Computed values

When the reaction CoCp2 → C10H9Co* + H* (by C-H scission; CoCp2 = bis(cyclopentadienyl)cobalt) at a full inhibitor layer of butanethiol (bound by BuSH → C4H9S* + ½ H2; 6.1 per nm²), less one molecule per cell, on bare Co(0001) (1.47 nm² cell) is calculated with optB88-vdW//r2SCAN+rVV10 (remark: not checked against measurements), the reaction energy (from the separated reactants to the adsorbed products) is 0.37 eV.